{"compound": "single Rh adatom on a 2-ML pseudomorphic Co film on Rh(111)", "method": "r²SCAN+rVV10", "remark": "this method missed its lab check on metal adatoms; it's partly embedded in the top layer; the added element's arrangement is assumed", "adsorption energy from the free atom (negative if bound) [eV]": -5.321}
{"compound": "single Cu adatom on Cu(110) under 1.5% biaxial compressive strain", "method": "RPBE", "remark": "the same calculation in r2SCAN+rVV10 missed its lab check on metal adatoms", "adsorption energy from the free atom (negative if bound) [eV]": -2.742}
{"compound": "single copper adatom on molybdenum (110) subjected to 1.5% in-plane biaxial compression", "method": "r²SCAN+rVV10", "remark": "this method missed its lab check on metal adatoms", "adsorption energy from the free atom (negative if bound) [eV]": -3.750}
{"compound": "single tungsten adatom on Ru(0001) whose surface layer is a quarter In", "method": "RPBE", "remark": "the same calculation in r2SCAN+rVV10 missed its lab check on metal adatoms; the added element's arrangement is assumed", "adsorption energy from the free atom (negative if bound) [eV]": -6.138}
{"compound": "single W adatom on one pseudomorphic layer of Nb grown on Ta(110)", "method": "r²SCAN+rVV10", "remark": "this method missed its lab check on metal adatoms; the added element's arrangement is assumed", "adsorption energy from the free atom (negative if bound) [eV]": -5.870}
{"compound": "isolated Mo adatom on Co(0001) covered with 0.25 ML of N", "method": "r²SCAN+rVV10", "remark": "this method missed its lab check on metal adatoms; a lower site may have been missed; the adatom is metastable, as it's lower once it enters or rearranges the surface; the added element's arrangement is assumed", "adsorption energy from the free atom (negative if bound) [eV]": -5.810}
{"compound": "isolated Al adatom on the bare GaN(10-10) surface", "method": "HSE06+D3(BJ)//r²SCAN+rVV10", "remark": "the same calculation in r2SCAN+rVV10 missed its lab check on metal adatoms", "adsorption energy from the free atom (negative if bound) [eV]": -3.039}
{"compound": "isolated Cu adatom on one pseudomorphic Cu layer grown on Ir(111)", "method": "RPBE", "remark": "the same calculation in r2SCAN+rVV10 missed its lab check on metal adatoms; the added element's arrangement is assumed", "adsorption energy from the free atom (negative if bound) [eV]": -2.509}
{"compound": "single copper adatom on W(110) whose surface layer is a quarter Bi", "method": "r²SCAN+rVV10", "remark": "this method missed its lab check on metal adatoms; the adatom is metastable, as it's lower once it enters or rearranges the surface; the added element's arrangement is assumed", "adsorption energy from the free atom (negative if bound) [eV]": -3.457}
{"compound": "single Ti adatom on the Ti(0001) surface", "method": "GGA-PBEsol", "remark": "the same calculation in r2SCAN+rVV10 missed its lab check on metal adatoms; the program warned about an electronic state", "adsorption energy from the free atom (negative if bound) [eV]": -5.085}